Computed values

When a C atom (bonded to H and 2 C; one of 4 alike) of intact adsorbed MgCp2 on pristine (-111) facet of m-ZrO$_2$ (adsorbed at an areal density of 0.75/nm²) is calculated with PBEsol ΔSCF on r2SCAN+rVV10 geometries (remark: its lab check passed, but had no case like this; partly dissociated, with a bond stretched by over 18%), the BE(C 1s) relative to E$_{vac}$ of the surface prior to adsorption (single-line experimental calibration) is 289.14 eV. When a C atom (in a molecule with no bond to the surface; bonded to 3 H and Si; one of 2 alike) of intact adsorbed SiMe2(OMe)2 on low-cristobalite SiO$_2$ (101) facet terminated by single silanols at 4.9/nm² (adsorbed at an areal density of 0.61/nm²) is calculated with HSE06 ΔSCF on r2SCAN+rVV10 geometries (remark: its lab check passed, but had no case like this), the BE(C 1s) relative to E$_{vac}$ of the surface prior to adsorption (single-line experimental calibration) is 290.10 eV. When a C atom (bonded to 3 H and N; one of 4 alike) of intact adsorbed SiH2(NMe2)2 on amorphous HfO2 with 6.7 OH per nm² (coverage 0.84 per nm²) is calculated with PBEsol ΔSCF on r2SCAN+rVV10 geometries (remark: its lab check passed, but had no case like this; one small patch, and a learned potential made the glass), the BE(C 1s) relative to E$_{vac}$ of the surface prior to adsorption (single-line experimental calibration) is 290.04 eV. We ran PBEsol ΔSCF on r2SCAN+rVV10 geometries on a C atom (bonded to H, 2 C and Mo, and to Ru of the surface) of intact adsorbed Mo(C6H6)2 on Ru(0001)-(2×2) with 0.25 ML of O in hcp sites (adsorbed at an areal density of 0.99/nm²) (remark: its lab check passed, but had no case like this; partly dissociated, with a bond stretched by over 18%; at best metastable, as a reacted form is lower; a bond of the surface opens) and found that its E$_B$(C 1s) (E$_F$ = 0, calibrated to one experimental line) is 284.59 eV.